Relaxed structures from a DFT study of Sn on C's site next to interstitial C in C (Fd-3m)

They can include metastable forms, forms that only their symmetry keeps from distorting, and reference structures, such as a clean host or a free molecule. Many lattices were held, and may come from another functional. Learned potentials proposed many of the starting structures, and made any amorphous part.

A supercell with the defect (96 C and 1 Sn atoms, charge -2), relaxed in r2SCAN:
97
Lattice="-7.1196 3.5598 3.5598 -7.1196 -5.3397 1.7799 0 1.7799 8.8994" pbc="T T T"
C -3.995 -2.228 1.323
C -2.226 -0.417 1.371
C -4.88 -3.113 2.213
C -3.117 -1.344 2.226
C -1.349 0.449 2.25
C -4.899 0.451 2.217
C -7.557 -4.014 3.126
C -5.818 -2.198 3.082
C -7.581 -0.395 3.093
C -4.025 -0.418 3.091
C -2.227 1.347 3.104
C -5.771 1.358 3.117
C -5.032 -1.201 3.879
C -10.232 -3.144 4.014
C -6.682 -3.113 4.007
C -8.468 -1.324 3.969
C -6.691 0.489 4.003
C -3.117 0.508 3.977
C -4.892 2.245 4.002
C -8.452 2.301 4.063
C -11.104 -2.239 4.868
C -7.563 -2.211 4.872
C -9.329 -0.444 4.863
C -5.814 -0.393 4.874
C -2.188 -0.245 4.882
C -7.554 1.367 4.885
C -4.012 1.369 4.885
C -5.783 3.122 4.899
C -10.23 -1.373 5.731
C -8.413 0.447 5.741
C -8.448 -3.113 5.759
C -13.777 -1.322 5.796
C -6.667 -1.334 5.769
C -4.937 0.524 5.792
C -1.271 0.559 5.778
C -6.695 2.243 5.798
C -3.116 2.231 5.776
C -2.969 -0.766 5.943
C -9.327 -2.259 6.633
C -11.095 -0.5 6.617
C -9.3 1.291 6.623
C -7.53 -3.959 6.675
C -5.809 -2.241 6.717
C -7.544 -0.466 6.655
C -4.029 -0.23 6.725
C -5.822 1.361 6.681
C -2.207 1.395 6.695
C -7.6 3.094 6.695
C -10.045 0.221 7.361
C -8.406 -1.44 7.511
C -4.863 -1.317 7.548
C -6.664 -3.103 7.6
C -12.017 -1.345 7.566
C -6.688 0.432 7.57
C -3.131 0.566 7.645
C -8.485 2.21 7.587
C -4.931 2.224 7.582
C -6.722 3.966 7.57
C -9.273 -0.625 8.344
C -11.142 -2.252 8.451
C -7.534 -2.258 8.465
C -12.953 -0.497 8.479
C -5.767 -0.454 8.453
C -7.626 1.292 8.498
C -4.016 1.385 8.504
C -0.425 1.369 8.478
C -5.84 3.069 8.475
Sn -10.942 1.327 8.629
C -10.259 -1.413 9.33
C -6.634 -1.373 9.347
C -8.442 0.199 9.277
C -8.445 -3.096 9.367
C -4.901 0.449 9.351
C -6.726 2.202 9.373
C -3.131 2.24 9.383
C -12.207 0.232 9.537
C -9.488 0.737 10.081
C -5.744 -2.236 10.226
C -7.538 -0.527 10.206
C -5.806 1.327 10.235
C -9.348 -2.243 10.251
C -11.226 -0.616 10.304
C -9.266 2.024 10.295
C -4.02 3.093 10.259
C -7.497 3.212 10.272
C -8.449 -1.374 11.137
C -10.288 0.219 11.139
C -6.725 0.441 11.082
C -6.623 4.071 11.142
C -12.067 -1.432 11.168
C -8.365 2.457 11.227
C -9.354 -0.513 12.036
C -12.871 -0.433 12.031
C -11.06 1.327 11.96
C -9.308 3.228 12.091
C -11.972 0.45 12.886
C -10.198 2.238 12.878

A supercell with the defect (96 C and 1 Sn atoms, charge -2), relaxed in HSE06:
97
Lattice="-7.1196 3.5598 3.5598 -7.1196 -5.3397 1.7799 0 1.7799 8.8994" pbc="T T T"
C -3.995 -2.228 1.323
C -2.226 -0.416 1.371
C -4.881 -3.114 2.213
C -3.116 -1.344 2.226
C -1.348 0.449 2.249
C -4.899 0.451 2.217
C -7.557 -4.015 3.126
C -5.819 -2.199 3.081
C -7.581 -0.396 3.093
C -4.024 -0.417 3.09
C -2.227 1.348 3.104
C -5.771 1.358 3.116
C -5.032 -1.201 3.879
C -10.232 -3.144 4.014
C -6.681 -3.113 4.006
C -8.468 -1.325 3.97
C -6.69 0.489 4.002
C -3.117 0.508 3.976
C -4.891 2.244 4.002
C -8.452 2.301 4.063
C -11.104 -2.239 4.868
C -7.563 -2.211 4.872
C -9.329 -0.444 4.864
C -5.815 -0.392 4.875
C -2.186 -0.246 4.878
C -7.555 1.367 4.885
C -4.012 1.368 4.885
C -5.784 3.122 4.899
C -10.229 -1.372 5.731
C -8.413 0.447 5.742
C -8.447 -3.114 5.759
C -13.777 -1.322 5.795
C -6.667 -1.334 5.769
C -4.938 0.524 5.792
C -1.27 0.557 5.779
C -6.695 2.243 5.798
C -3.116 2.23 5.776
C -2.971 -0.765 5.942
C -9.328 -2.259 6.633
C -11.097 -0.5 6.617
C -9.3 1.293 6.623
C -7.529 -3.959 6.675
C -5.81 -2.239 6.718
C -7.545 -0.465 6.655
C -4.032 -0.23 6.727
C -5.823 1.362 6.682
C -2.208 1.392 6.694
C -7.6 3.095 6.695
C -10.044 0.221 7.361
C -8.405 -1.44 7.51
C -4.862 -1.315 7.547
C -6.664 -3.103 7.6
C -12.017 -1.345 7.566
C -6.688 0.433 7.57
C -3.13 0.564 7.644
C -8.486 2.212 7.588
C -4.93 2.225 7.582
C -6.721 3.967 7.57
C -9.274 -0.626 8.346
C -11.142 -2.252 8.45
C -7.535 -2.258 8.465
C -12.954 -0.498 8.478
C -5.768 -0.453 8.453
C -7.626 1.291 8.498
C -4.017 1.386 8.504
C -0.426 1.368 8.477
C -5.84 3.07 8.475
Sn -10.94 1.326 8.631
C -10.258 -1.41 9.33
C -6.633 -1.374 9.346
C -8.44 0.198 9.276
C -8.445 -3.097 9.367
C -4.901 0.449 9.351
C -6.725 2.203 9.373
C -3.13 2.24 9.382
C -12.208 0.232 9.537
C -9.488 0.734 10.081
C -5.744 -2.237 10.226
C -7.537 -0.527 10.207
C -5.806 1.328 10.235
C -9.349 -2.243 10.251
C -11.225 -0.616 10.303
C -9.268 2.024 10.295
C -4.02 3.094 10.259
C -7.497 3.213 10.271
C -8.448 -1.373 11.136
C -10.289 0.218 11.141
C -6.724 0.441 11.083
C -6.623 4.071 11.142
C -12.067 -1.432 11.168
C -8.363 2.458 11.228
C -9.353 -0.513 12.037
C -12.871 -0.433 12.03
C -11.06 1.325 11.959
C -9.309 3.228 12.09
C -11.971 0.451 12.886
C -10.198 2.238 12.878

A supercell with the defect (96 C and 1 Sn atoms, charge -2), relaxed in PBEsol:
97
Lattice="-7.1196 3.5598 3.5598 -7.1196 -5.3397 1.7799 0 1.7799 8.8994" pbc="T T T"
C -3.994 -2.229 1.323
C -2.226 -0.415 1.371
C -4.881 -3.113 2.213
C -3.116 -1.344 2.226
C -1.348 0.449 2.249
C -4.9 0.451 2.216
C -7.556 -4.014 3.127
C -5.819 -2.2 3.081
C -7.579 -0.397 3.095
C -4.023 -0.418 3.09
C -2.226 1.347 3.103
C -5.771 1.358 3.116
C -5.036 -1.198 3.875
C -10.232 -3.144 4.014
C -6.68 -3.113 4.006
C -8.467 -1.325 3.97
C -6.69 0.489 4.003
C -3.118 0.507 3.976
C -4.892 2.244 4.002
C -8.451 2.303 4.064
C -11.104 -2.239 4.867
C -7.562 -2.211 4.872
C -9.329 -0.444 4.864
C -5.815 -0.392 4.876
C -2.184 -0.247 4.877
C -7.554 1.368 4.885
C -4.012 1.367 4.885
C -5.784 3.122 4.899
C -10.229 -1.373 5.731
C -8.412 0.447 5.741
C -8.447 -3.114 5.758
C -13.776 -1.322 5.795
C -6.666 -1.334 5.769
C -4.939 0.523 5.791
C -1.27 0.558 5.779
C -6.696 2.244 5.798
C -3.116 2.23 5.776
C -2.969 -0.761 5.944
C -9.328 -2.26 6.633
C -11.098 -0.501 6.616
C -9.299 1.293 6.623
C -7.528 -3.958 6.674
C -5.809 -2.238 6.718
C -7.545 -0.465 6.655
C -4.035 -0.231 6.73
C -5.823 1.361 6.682
C -2.208 1.392 6.694
C -7.601 3.094 6.694
C -10.042 0.218 7.358
C -8.404 -1.441 7.509
C -4.863 -1.316 7.547
C -6.664 -3.104 7.6
C -12.017 -1.344 7.565
C -6.688 0.432 7.57
C -3.131 0.565 7.645
C -8.487 2.21 7.587
C -4.931 2.225 7.582
C -6.722 3.966 7.57
C -9.275 -0.626 8.345
C -11.143 -2.252 8.45
C -7.535 -2.258 8.466
C -12.953 -0.498 8.476
C -5.768 -0.453 8.453
C -7.628 1.293 8.499
C -4.018 1.386 8.505
C -0.426 1.369 8.477
C -5.842 3.069 8.475
Sn -10.945 1.328 8.625
C -10.258 -1.409 9.33
C -6.634 -1.374 9.346
C -8.438 0.199 9.273
C -8.446 -3.096 9.368
C -4.902 0.449 9.352
C -6.728 2.202 9.373
C -3.131 2.241 9.383
C -12.21 0.23 9.54
C -9.486 0.732 10.083
C -5.743 -2.237 10.226
C -7.537 -0.527 10.207
C -5.807 1.327 10.235
C -9.349 -2.242 10.252
C -11.224 -0.615 10.302
C -9.261 2.026 10.295
C -4.02 3.094 10.259
C -7.497 3.211 10.27
C -8.449 -1.373 11.137
C -10.292 0.221 11.144
C -6.726 0.441 11.082
C -6.623 4.072 11.143
C -12.069 -1.433 11.169
C -8.358 2.457 11.236
C -9.352 -0.512 12.038
C -12.87 -0.433 12.03
C -11.058 1.328 11.959
C -9.31 3.227 12.092
C -11.971 0.45 12.886
C -10.199 2.238 12.878

A supercell with the defect (96 C and 1 Sn atoms, charge -2), relaxed in RPBE:
97
Lattice="-7.1196 3.5598 3.5598 -7.1196 -5.3397 1.7799 0 1.7799 8.8994" pbc="T T T"
C -3.995 -2.229 1.323
C -2.226 -0.416 1.371
C -4.881 -3.113 2.213
C -3.117 -1.344 2.226
C -1.348 0.449 2.249
C -4.9 0.451 2.216
C -7.556 -4.014 3.127
C -5.819 -2.201 3.081
C -7.579 -0.397 3.095
C -4.024 -0.418 3.09
C -2.226 1.348 3.103
C -5.771 1.358 3.116
C -5.036 -1.198 3.876
C -10.232 -3.144 4.014
C -6.68 -3.113 4.006
C -8.467 -1.325 3.97
C -6.69 0.489 4.003
C -3.118 0.507 3.975
C -4.892 2.244 4.002
C -8.452 2.302 4.063
C -11.104 -2.239 4.867
C -7.562 -2.212 4.872
C -9.329 -0.445 4.864
C -5.815 -0.392 4.876
C -2.185 -0.246 4.877
C -7.554 1.368 4.885
C -4.012 1.368 4.885
C -5.784 3.122 4.899
C -10.229 -1.373 5.73
C -8.412 0.447 5.741
C -8.446 -3.114 5.758
C -13.776 -1.322 5.795
C -6.666 -1.334 5.769
C -4.939 0.523 5.791
C -1.27 0.557 5.779
C -6.695 2.244 5.798
C -3.116 2.23 5.776
C -2.969 -0.761 5.944
C -9.328 -2.26 6.633
C -11.098 -0.501 6.616
C -9.3 1.293 6.623
C -7.528 -3.959 6.674
C -5.809 -2.238 6.717
C -7.544 -0.465 6.655
C -4.035 -0.231 6.729
C -5.823 1.361 6.682
C -2.208 1.392 6.694
C -7.601 3.094 6.694
C -10.042 0.218 7.357
C -8.404 -1.441 7.509
C -4.862 -1.316 7.547
C -6.664 -3.103 7.601
C -12.017 -1.344 7.565
C -6.688 0.432 7.57
C -3.131 0.565 7.646
C -8.487 2.21 7.587
C -4.931 2.225 7.582
C -6.722 3.966 7.569
C -9.275 -0.626 8.345
C -11.143 -2.252 8.45
C -7.535 -2.258 8.466
C -12.954 -0.498 8.476
C -5.768 -0.453 8.453
C -7.628 1.294 8.499
C -4.018 1.386 8.505
C -0.426 1.368 8.477
C -5.841 3.069 8.475
Sn -10.944 1.328 8.626
C -10.258 -1.409 9.33
C -6.633 -1.374 9.347
C -8.438 0.199 9.274
C -8.445 -3.096 9.368
C -4.902 0.449 9.352
C -6.728 2.202 9.373
C -3.131 2.241 9.383
C -12.211 0.229 9.539
C -9.488 0.733 10.081
C -5.743 -2.237 10.226
C -7.537 -0.527 10.207
C -5.807 1.327 10.235
C -9.349 -2.242 10.252
C -11.224 -0.615 10.302
C -9.261 2.026 10.293
C -4.02 3.094 10.259
C -7.497 3.211 10.27
C -8.448 -1.373 11.137
C -10.291 0.221 11.144
C -6.725 0.441 11.083
C -6.623 4.072 11.143
C -12.069 -1.433 11.169
C -8.358 2.456 11.235
C -9.352 -0.512 12.038
C -12.87 -0.432 12.03
C -11.059 1.328 11.959
C -9.31 3.226 12.092
C -11.971 0.451 12.886
C -10.199 2.238 12.878
